{"compound": "silver mercury aluminum telluride AgHg2AlTe4", "space_group": "I-42m, No. 121", "system": "free holes", "method": "r2SCAN with spin–orbit coupling", "remark": "The undoped crystal's own electrons and holes change the coefficient by 10 μV/K or more up to 10¹⁸ per cm³ at 600 K and up to 10¹⁹ at 900 K, and the second set's often at heavier doping and lower temperature too. Those values, of which some even have their sign reversed, hang on the gap, and on giving electrons and holes the same relaxation time. r2SCAN usually makes a gap too narrow. HSE06 gives these bands a gap of 0.74 eV", "peak thermoelectric power factor per relaxation time at 300 K [×10¹⁰ W/(m K² s)]": 5.9, "peak thermoelectric power factor per relaxation time at 600 K [×10¹⁰ W/(m K² s)]": 18, "peak thermoelectric power factor per relaxation time at 900 K [×10¹⁰ W/(m K² s)]": 32}
{"compound": "magnesium beryllium selenide MgBe2Se3", "space_group": "Cc, No. 9", "method": "r²SCAN", "frequency of the strongest IR mode [cm⁻¹]": 439, "absolute infrared intensity of the most intense band [km/mol]": 640, "sum of infrared (IR) band intensities [km/mol]": 2767, "maximum polar LO phonon wavenumber [cm⁻¹]": 533}
{"compound": "yttrium iron oxide Y2FeO5", "space_group": "Pnma, No. 62", "system": "at 300 K", "method": "r2SCAN+U", "a-axis κph within one 100 nm crystallite [W/mK]": 2.7, "grain-interior phonon thermal conductivity parallel to b at 100 nm grain size [W/mK]": 5.6, "c-axis lattice thermal conductivity of a single 100 nm grain [W/mK]": 2.3}
{"compound": "Zr2TiNi4Sb4", "space_group": "I-42m", "system": "at 600 K", "method": "r²SCAN", "a-axis κph within one 100 nm crystallite [W/mK]": 2.9, "grain-interior phonon thermal conductivity parallel to b at 100 nm grain size [W/mK]": 2.9, "c-axis lattice thermal conductivity of a single 100 nm grain [W/mK]": 2.6}
{"compound": "zinc manganese fluoride ZnMn3F8", "space_group": "C222, No. 21", "method": "r2SCAN+U", "mean on-site interatomic force constant (IFC) for Zn [N/m]": 180, "mean on-site interatomic force constant (IFC) for Mn [N/m]": 163, "mean on-site interatomic force constant (IFC) for F [N/m]": 96}
{"compound": "Na2BaMn(PO4)2", "space_group": "P-3m1, No. 164", "method": "r2SCAN+U", "average volume per atom [Å³ per atom]": 12.8}
{"compound": "Mn3VO8", "space_group": "Cmc21", "method": "r2SCAN+U", "average vibrational frequency of the manganese atoms [cm⁻¹]": 333, "average vibrational frequency of the vanadium atoms [cm⁻¹]": 295, "average vibrational frequency of the oxygen atoms [cm⁻¹]": 480}
{"compound": "HfTi3N4", "space_group": "Cmmm", "method": "PBEsol with spin–orbit coupling", "resistivity at 300 K with current parallel to a [μΩ cm]": 18, "resistivity ρb at T = 300 K [μΩ cm]": 17, "resistivity parallel to c at 300 K [μΩ cm]": 18}
{"compound": "double perovskite Ca2ScTaO6", "system": "mobile electrons", "method": "r2SCAN with spin–orbit coupling", "peak thermoelectric power factor per relaxation time at 300 K [×10¹⁰ W/(m K² s)]": 17, "peak thermoelectric power factor per relaxation time at 600 K [×10¹⁰ W/(m K² s)]": 45, "peak thermoelectric power factor per relaxation time at 900 K [×10¹⁰ W/(m K² s)]": 70}
{"compound": "Bi3Se4Br", "space_group": "C2/m, No. 12", "system": "at 600 K", "method": "r2SCAN+rVV10", "third-order anharmonic force in classically sampled thermal configurations as a percent of the harmonic force": 26, "% of heat-carrying phonon scattering from 4ph processes": 20, "Wigner coherence term as a percentage of total κL": 33}
{"compound": "Zn3Te2Se", "space_group": "Cc", "system": "electrons", "method": "HSE06 with spin–orbit coupling", "peak thermoelectric power factor per relaxation time at 300 K [×10¹⁰ W/(m K² s)]": 1.4, "peak thermoelectric power factor per relaxation time at 600 K [×10¹⁰ W/(m K² s)]": 4.9, "peak thermoelectric power factor per relaxation time at 900 K [×10¹⁰ W/(m K² s)]": 17}
{"compound": "ordered SnTe0.5S1.5", "space_group": "C2/m, No. 12", "method": "r2SCAN+rVV10 and r2SCAN", "average LO phonon energy [meV]": 31}